Within TASK, interstitial H atom in the vicinity of the a-SiO2/a-InGaZnO4 interface (depth of 1.9 Å in amorphous InGaZnO4 from interface 2, 1 O neighbor(s) in charge state +1, 1 Zn neighbor(s) in charge state -1) (remark: one site in one model; shallow levels aren't counted) is found to have a stable charge state q for any EF in the a-InGaZnO4 gap of 1 e. Within TASK, an O vacancy with added 2 H near the interface of amorphous HfO2 on amorphous InGaZnO4 (5.7 Å into the amorphous HfO2 from interface 1) (remark: one site in one model; shallow levels aren't counted; the passivant doesn't stay bonded at the defect; includes a wider rearrangement of the stack) is found to have a stable charge state q for any EF in the a-InGaZnO4 gap of 4 e. C on O's site with added F near the interface of amorphous Al2O3 on amorphous InGaZnO4 (1.2 Å into the amorphous InGaZnO4 from interface 1) was studied in HISS (remark: one site in one model; shallow levels aren't counted; a nearby site is lower; a lower state of another sort isn't counted; includes a wider rearrangement of the stack), where its stable charge state q for any EF in the a-InGaZnO4 gap equals 3 e.